First-principles data

Within LDA, yttrium-doped wurtzite ZnO (8.33% of the cation sites) with 4.17% compensating cation vacancies (σ = 0, monodomain, single SQS configuration, Zn42Y4O48) (remark: the same calculation in r2SCAN+rVV10 missed its lab check; functionals disagree widely) is found to have a piezoelectric constant d33,f of a clamped film (along c) of 5.80 pm/V.

polar orthorhombic (Pca21) Hf0.5Zr0.5O2 ((111) film at -1% biaxial strain, one quasi-random Hf16Zr16O64 cell, uniform polarization reversal through the tetragonal structure) was studied in r2SCAN+rVV10, where its mean travel of the anions relative to the cations equals 0.590 Å and its effective charge of an anion over its travel equals -1.96 e.

The reaction GeCl4 → GeCl3* + Cl* (opening one of the surface's Si-Si bonds) on Si(100)-2×1:H, with a single H on every dimer atom (in-plane cell area 1.18 nm²) was studied in rev-vdW-DF2//r2SCAN+rVV10 (remark: not checked against measurements), where its reaction energy (from the separated reactants to the adsorbed products) equals -0.90 eV.

the Langmuir–Hinshelwood step H* + Rh(CH3CH(CH2)CH3)(CO)2* → CH3CH(CH3)CH3* + Rh(CO)2* on RhAl(110) (Al/Rh-terminated) was studied in harmonic transition-state theory on r2SCAN+rVV10//rev-vdW-DF2 (remark: the same calculation in rev-vdW-DF2 missed its lab check on barriers), where its log10 of the forward rate constant in s⁻¹ (200 °C, per site at unit coverages) equals 5.1, its log10 of the forward rate constant in s⁻¹ (300 °C, per site at unit coverages) equals 6.5, its log10 of the forward rate constant in s⁻¹ (400 °C, per site at unit coverages) equals 7.5 and its log10 of the backward rate constant in s⁻¹ (300 °C, per site at unit coverages) equals 0.6.

Within PBE0-D3(BJ), the gas-phase reaction Y(NH2)3 → Y(NH2)2 + NH2 (remark: not checked against measurements) is found to have a bond dissociation enthalpy at 298 K of 391.8 kJ/mol and a reaction entropy at 298 K and 1 bar of 164 J/(mol K).

an isolated pair of neutral Ca and Zn atoms (lowest electronic state found, head-on collision, by centre-of-mass energy) was studied in scalar-relativistic PBE0 (remark: not checked against measurements), where its distance of closest approach (at 1000 eV) equals 0.517 Å and its distance of closest approach (at 3000 eV) equals 0.3481 Å.

Within r2SCAN+rVV10, an unsupported (11-20) slab of corundum-type α-Al2O3 (space group R-3c) containing 6 cation layers (indexed with a = 4.8 Å, b = 4.8 Å, c = 13.0 Å, coverage of 5 H2O per 36 Å² on each surface) (remark: not checked against measurements) is found to have a mean cation Bader charge in cation layer 1 (counted from the surface, mean of both faces) of 2.52 e, a mean cation Bader charge in cation layer 2 (counted from the surface, mean of both faces) of 2.52 e and a mean cation Bader charge in cation layer 3 (counted from the surface, mean of both faces) of 2.52 e.

Within r2SCAN-D4//ωB97X-D3(BJ), the gas-phase dissociation SiHMe(OEt)2 → SiHMe(OEt) + OEt (remark: not checked against measurements; a structure keeps a stray imaginary mode) is found to have a bond dissociation energy at 0 K of 4.73 eV.

Within r2SCAN, a Ga atom (neighbours O at 1.80, 1.84 and 1.91 Å; H at 1.59 Å; nearest metal Ga at 3.02 Å; 1.59 Å from the defect) at an O vacancy holding one H (charge -1; as H on metal; the missing O was bonded to 2 Ga and 2 Zn; nearest metals Zn at 1.3 Å, Zn at 1.6 Å, Ga at 2.3 Å, In at 2.8 Å and Ga at 3.2 Å) in a-InGaZnO4 obtained at a quenching rate of 3 K ps⁻¹ (remark: not checked against measurements; a learned potential made the glass; it may ionize in a larger cell; metals trap two of the electrons, and in HSE06 such forms are almost never as stable as charge +1; without the cell's charged background, about 0.2 eV higher per unit of positive charge; with the core hole its sign may differ) is found to have an initial-state Ga 1s binding-energy shift (relative to its element's mean in the defect-free film) of -0.09 eV and an initial-state Ga 1s binding-energy shift (relative to the same atom without the defect) of -0.12 eV.

Adsorbed atomic F on the (111) surface of copper (Fm-3m) (F adsorbed at the close-packed B step (triangular microfacet) of unreconstructed stepped (332) with 11.7 Å wide terraces, coordinated to 2 edge Cu, one adsorbate every 7.6 Å along the step) was studied in PBEsol, where its height above the unrelaxed step edge equals 1.27 Å, its offset from the unrelaxed step edge towards the lower terrace equals 0.54 Å and its shortest F-Cu distance equals 1.94 Å.

Within PBE0-D3(BJ)//ωB97X-D3(BJ), Cl⁺ fragment ion production via e⁻ + RuCl3(OH) → RuCl2(OH) + Cl⁺ + 2e⁻ in the gas phase (remark: not checked against measurements; a ground state's spin is unsure) is found to have a thermochemical threshold energy at 0 K of 15.48 eV.

H2 adsorbed on AlN(0001), with NH2 on three in four of the top Al atoms and NH3 on the rest, carrying the product of N-H* + Ru(EtCp)2 → N-Ru(EtCp)* + EtCpH (in-plane cell area 1.00 nm²) was studied in transition-state theory on r2SCAN+rVV10 (remark: not checked against measurements; the polar slab has an unscreened field; the precursor's own reaction is doubtful; the reference surface relaxed to a lower form), where its log10 of the prefactor of molecular desorption in s⁻¹ (250 °C) equals 12.4, its log10 of the rate constant of molecular desorption in s⁻¹ (150 °C) equals 12.6, its log10 of the rate constant of molecular desorption in s⁻¹ (250 °C) equals 12.6, its log10 of the rate constant of molecular desorption in s⁻¹ (350 °C) equals 12.5 and its log10 of the rate constant of molecular desorption in s⁻¹ (450 °C) equals 12.5.